Calculated properties

MgScGa (space group Pnma), (001) surface, 12.4 Å film / DFT-LDA / work function: 4.07 eV
hexagonal K4MgCdSn2 (space group #187), (11-20) slab, d_slab = 5.2 Å / GGA-PBEsol / ionization potential: 2.51 eV
tetragonal AuCu4 (space group #139), (110) slab, d_slab = 3.8 Å / r²SCAN / mean distance to the nearest neighbour: 2.440 Å / distance between the film's outermost nuclei: 2.275 Å / shortest distance between two atoms: 2.387 Å
Ti2Co2In (space group P4/mbm), (101) surface, 10.7 Å film / r²SCAN / mean distance to the nearest neighbour: 2.434 Å / distance between the film's outermost nuclei: 9.882 Å / shortest distance between two atoms: 2.170 Å
tetragonal Ni4AgAl5 (space group #123) / HSE / density of states within about 0.4 eV of the Fermi level: 0.258 states/eV per atom
hexagonal SrPtGa (space group #187), neutral vacant Ga site (Va_{Ga}), 24-atom supercell / HSE / density of states within about 0.4 eV of the Fermi level: 0.454 states/eV per atom
tetragonal GeS2 (space group #137), Pt-on-Ge substitution (Pt_{Ge}), 1 out of 8 / RS-DDH / calculated widest gap near the Fermi level: 0.558 eV / calculated gap between filled and empty levels: 0.000 eV [expt.: undoped GeS2 (phase not stated): band gap = 3.4 eV]
hexagonal NaLiTe (space group #189), Bi-on-Te substitution (Bi_{Te}) (next to 6 Li and 3 Na), x_Bi = 5.56% / r²SCAN / lattice constant a: 7.475 Å / lattice constant c: 4.590 Å / mean distance from the doped site to its 9 nearest neighbours: 3.079 Å / change in volume per atom: 0.350 %
Pt5Au4 (space group I4/mmm) / vdW-DF3-opt2 (remark: doubtful: it includes the strain energy of another functional's geometry) / formation energy: 0.05 eV/atom
hexagonal Zr5Pb3 (space group #193), neutral vacant Pb site (Va_{Pb}), 32-atom supercell / vdW-DF-C09 / density of states within about 0.4 eV of the Fermi level: 0.833 states/eV per atom
MgVF6 (space group R-3), neutral Mg vacancy, 32-atom cell / optB88-vdW / density of states within about 0.4 eV of the Fermi level: 0.290 states/eV per atom / spin polarisation near the Fermi level: 96.00 % / net spin moment of the cell: 1.997 μB / largest spin moment on one atom: 0.838 μB
triclinic Ba2NiTe4O10Cl2 (space group #2) / HSE / lattice constant a: 5.564 Å / lattice constant b: 7.809 Å / lattice constant c: 8.989 Å
tetragonal Tl5Te3 (space group #140) / r²SCAN / density of states within about 0.4 eV of the Fermi level: 0.396 states/eV per atom
orthorhombic ZrCoGe (space group #62) / WC (remark: doubtful: it includes the strain energy of another functional's geometry) / formation energy: -0.75 eV/atom
tetragonal Hf4Pd (space group #139), Nb-on-Hf substitution (Nb_{Hf}) (13-fold site), 1 out of 20 / PET-OMat-S (machine-learned potential) / substitution energy: 0.50 eV
triclinic NbMoS2Se2 (space group #2), neutral vacant Nb site (Va_{Nb}), 24-site supercell, all Δμ = 0 relative to the elemental phases / optB88-vdW (remark: doubtful: it includes the strain energy of another functional's geometry) / formation energy: 5.28 eV